Q: What does hybrid DFT (HSE06) give for the S-Ca pair (SO–CaHf) in monoclinic HfO2 [P2_1/c]?
A: The Eb (Fermi energy at mid-gap, > 0 is attractive) is 0.37 eV and the Eb (Fermi energy at the conduction band edge, > 0 is attractive) is 0.26 eV.